Simulation summary

Crystal, Case, Functional, Remark, Result
elementary step Si2H6_ad → 2 SiH3_ad on Mo(110) with a Cl precoverage of 8.9 × 10¹⁴ atoms/cm², 1.12 nm² of surface per periodic cell, rev-vdW-DF2, "this method missed its lab check on clean surfaces' barriers; the layer rearranges into a higher form than its reference, and a lower one may exist; any barrier to entering the layer is left out; only an estimate, as no saddle converged", energy of the activated complex relative to the reactant in the gas phase 1.02 eV
RuOF4* → RuOF3* + F* on Ru(0001) precovered with 13.8 Al/nm², 1.02 nm² of surface per periodic cell, optB88-vdW//rev-vdW-DF2, the same calculation in rev-vdW-DF2 missed its lab check on clean surfaces' barriers; further bonds break past the saddle, "energy of the activated complex relative to the reactant in the gas phase -7.88 eV; transition-state energy relative to that on the clean surface, both referenced to the gas phase -3.43 eV"